Formula	Case	Theory	Remark	Quadrupole coupling eQVzz/h of ¹³⁷Ba [MHz]	Field-gradient asymmetry η	Net spin on the atom (in its Voronoi cell) [electrons]	Net s spin on the atom (in its PAW sphere) [electrons]	Net p spin on the atom (in its PAW sphere) [electrons]	Net d spin on the atom (in its PAW sphere) [electrons]
m-HfO₂	W_Hf–Ba_Hf, charge +1, spin 1/2, about C1 symmetry, nucleus: Ba with 8 O at 2.41 to 3.27 Å, part of the defect, 4.43 Å from the atom with the most spin	HSE06	a lower, rearranged state exists	-115	0.52	0.021	0.002	0.014	0.008